| crystal | space group | method | result |
|---|---|---|---|
| Br2I4Rb2Zr | I4/mmm | r2SCAN+rVV10 | hole effective mass in the ab plane 0.62 m_0; hole effective mass along the c axis 23 m_0 |
| AgO8ScW2 | P1 | DFT (r2SCAN) | hole mass 13° off [111] 1.4 m_0; hole mass 14° off [01−1] 4.5 m_0; hole effective mass at 12° from the a axis 6.7 m_0 |
| F5InLiNa | C2/c | DFT (r2SCAN) | a-axis hole effective mass 3.5 m_0; m*h,b 14 m_0 |
| double perovskite O6Sr2UZn | - | DFT (r2SCAN) | m*h,b 1.1 m_0; hole mass 10° off [10−1] 1.8 m_0; hole mass 25° off [101] 2.2 m_0 |
| H2O2Pb | Cm | DFT (r2SCAN) | mh at 11° to [001] 1.7 m_0; m*h,b 4.2 m_0; mh* (11° from a*) 9.9 m_0 |
| H5IrMg2 | I4mm | DFT (r2SCAN) | hole effective mass in the ab plane 0.74 m_0; hole effective mass along the c axis 0.38 m_0 |
| Ba4Bi2S | C2/m | r2SCAN+rVV10 | mh* (15° from a*) 0.18 m_0; m*h,b 0.85 m_0; mh at 15° to [001] 5.0 m_0 |
| BaGaSb | P3m1 | r2SCAN+rVV10 | hole effective mass in the ab plane 0.24 m_0; hole effective mass along the c axis 0.62 m_0 |
| BaLa3Mn4O10 | Cc | r2SCAN+U | hole effective mass along the c axis 0.18 m_0; m*h,b 1.6 m_0 |
| hexagonal RbNiF3 | P63/mmc | r2SCAN+U | hole effective mass in the ab plane 50 m_0; hole effective mass along the c axis 18 m_0 |
| C15H15FN2O3 | P-1 | r2SCAN+rVV10 | a-axis hole effective mass 3.3 m_0; hole mass 18° off [110] 30 m_0 |
| Cu2MgSe2 | Pnnm | DFT (r2SCAN) | m*h,b 0.90 m_0; hole effective mass along the c axis 1.3 m_0; a-axis hole effective mass 1.5 m_0 |